Simulation summary

reaction Pt(CH₃)₂(CO)₂(g) + SiH₃N(CH₃)₂(g) → Pt(N(CH₃)₂)(CH₃)(CO)₂(g) + SiH₃CH₃(g) (ligand exchange) / r2SCAN-D4//ωB97X-D3(BJ) (remark: not checked against measurements) / ΔH‡ (298 K, singlet path, vs. separated reactants): 172.4 kJ mol⁻¹
vapor-phase oxidative addition (OA) step RuCl₂(CO)₂ + CH₃CH₂I → Ru(C₂H₅)Cl₂I(CO)₂ / PBE0-D3(BJ)//ωB97X-D3(BJ) (remark: the same calculation in ωB97M-V missed its lab check on activation energies; backside and radical paths weren't searched) / ΔH‡ (298 K, singlet path, vs. separated reactants): 33.6 kJ mol⁻¹
gas-phase reaction Hf(N(CH3)2)3Cp + Si(NH2)4 → Hf(N(CH3)2)3(NH2) + Si(NH2)3(cyclo[CHCHCHCHCH]), second reactant: a molecular model of an amino group; surface modeled: silicon nitride / PBE0-D3(BJ)//ωB97X-D3(BJ) (remark: not checked against measurements; the saddle lies below the separated products; another of the model's groups binds in the highest saddle, which may lie too low) / ΔH‡ (298 K, singlet path, vs. separated reactants): 69.6 kJ mol⁻¹
ligand redistribution Rh(C₂H₅)₂Cl(g) + Zn(C₂H₅)₂(g) → Rh(C₂H₅)₃(g) + Zn(C₂H₅)Cl(g) / r2SCAN-D4//ωB97X-D3(BJ) (remark: not checked against measurements; the saddle lies below the separated products) / ΔH‡ (298 K, singlet path, vs. separated reactants): -74.4 kJ mol⁻¹
gas-phase ligand exchange Ti(N(CH3)2)2Cl2 + Al(CH3)3 → Ti(N(CH3)2)(CH3)Cl2 + Al(N(CH3)2)(CH3)2 / ωB97M-V//ωB97X-D3(BJ) (remark: not checked against measurements; the saddle lies below the separated products) / ΔH‡ (298 K, singlet path, vs. separated reactants): -3.1 kJ mol⁻¹
gas-phase proton-transfer reaction TiCl₃I + HI → TiCl₂I₂ + HCl / PBE0-D3(BJ)//ωB97X-D3(BJ) (remark: the same calculation in ωB97M-V missed its lab check on activation energies) / ΔH‡ (298 K, singlet path, vs. separated reactants): 47.4 kJ mol⁻¹
the gas-phase protolysis MoO2(NH2)Br + NH3 → MoO2(NH2)2 + HBr / r2SCAN-D4//ωB97X-D3(BJ) (remark: the same calculation in ωB97M-V missed its lab check on activation energies; the saddle lies below the separated products) / ΔH‡ (298 K, singlet path, vs. separated reactants): 42.5 kJ mol⁻¹
formation of Sn(SiCl₂CH₃)(CH₃)₃ from Sn(CH₃)₄ and SiCl₂ via gas-phase insertion / CCSD(T)//ωB97X-D3(BJ) (remark: the same calculation in ωB97M-V missed its lab check on activation energies; its basis overbinds saddles with such heavy atoms, so the barrier is probably too low) / ΔH‡ (298 K, singlet path, vs. separated reactants): 49.2 kJ mol⁻¹
the gas-phase insertion Sn(CH3)4 + SiHCl → Sn(SiHClCH3)(CH3)3 / CCSD(T)//ωB97X-D3(BJ) (remark: the same calculation in ωB97M-V missed its lab check on activation energies; its basis overbinds saddles with such heavy atoms, so the barrier is probably too low) / ΔH‡ (298 K, singlet path, vs. separated reactants): 18.0 kJ mol⁻¹
gas-phase proton-transfer reaction HfI₄ + CH₃SH → Hf(CH₃S)I₃ + HI / PW6B95-D3(BJ)//ωB97X-D3(BJ) (remark: the same calculation in ωB97M-V missed its lab check on activation energies) / ΔH‡ (298 K, singlet path, vs. separated reactants): 53.5 kJ mol⁻¹
gas-phase protolysis Ni(CH2CHCH2)2 + CH3C(O)OH → Ni(CH2CHCH2)(CH3C(O)O) + CH3CHCH2 / r2SCAN-D4//ωB97X-D3(BJ) (remark: the same calculation in ωB97M-V missed its lab check on activation energies) / ΔH‡ (298 K, singlet path, vs. separated reactants): 2.7 kJ mol⁻¹
the gas-phase abstraction Sc(Me-amd)3 + H → Sc(CH3NC(CH2)NCH3)(Me-amd)2 + H2, Me-amd: N,N'-dimethylacetamidinate / ωB97M-V//ωB97X-D3(BJ) (remark: this method missed its lab check on activation energies) / enthalpic barrier at 298 K from infinitely separated reactants along the doublet reaction path: 31.2 kJ mol⁻¹
the gas-phase oxidative addition Mo(EtCp)2 + CH4 → MoH(EtCp)2(CH3) / r2SCAN-D4//ωB97X-D3(BJ) (remark: the same calculation in ωB97M-V missed its lab check on activation energies) / H(TS) − H(separated reactants) at 298 K on the triplet (S = 1) surface: 153.4 kJ mol⁻¹
gas-phase protolysis Pt(CH3)2(cod) + (CH3)3CNH2 → Pt((CH3)3CNH)(CH3)(cod) + CH4, cod: 1,5-cyclooctadiene / PW6B95-D3(BJ)//ωB97X-D3(BJ) (remark: the same calculation in ωB97M-V missed its lab check on activation energies) / ΔH‡ (298 K, singlet path, vs. separated reactants): 161.2 kJ mol⁻¹
gas-phase abstraction Cu(P(CH3)3)(acac) + O → Cu(CH3C(O)CHC(CH2)O)(P(CH3)3) + OH, acac: acetylacetonate / r2SCAN-D4//ωB97X-D3(BJ) (remark: the same calculation in ωB97M-V missed its lab check on activation energies; the saddle lies below the separated products) / H(TS) − H(separated reactants) at 298 K on the triplet (S = 1) surface: -106.7 kJ mol⁻¹
gas-phase ligand exchange Ti(CH3)2Cp2 + SiH3N(CH3)2 → Ti(N(CH3)2)(CH3)Cp2 + SiH3CH3 / PBE0-D3(BJ)//ωB97X-D3(BJ) (remark: not checked against measurements) / ΔH‡ (298 K, singlet path, vs. separated reactants): 154.4 kJ mol⁻¹